DFT results

low-density amorphous InGaZnO4 (4.75 g/cm³), In atom (neighbours O at 2.09, 2.18, 2.19, 2.34, 2.34 and 2.40 Å; nearest metal Ga at 2.99 Å; 5.04 Å from the defect) at an O vacancy (charge +1; the missing O was bonded to 2 In and 1 Zn; nearest metals In at 2.1 Å, Zn at 2.5 Å, In at 2.5 Å, Ga at 3.1 Å and Ga at 3.6 Å) | LAK on r2SCAN geometries (remark: not checked against measurements; a learned potential made the glass; the isotropic part lacks core polarization; this form is never the stable one in HSE06) | isotropic ¹¹⁵In hyperfine coupling: 224 MHz | principal ¹¹⁵In hyperfine value (smallest in size): 217 MHz | principal ¹¹⁵In hyperfine value (middle in size): 217 MHz | principal ¹¹⁵In hyperfine value (largest in size): 239 MHz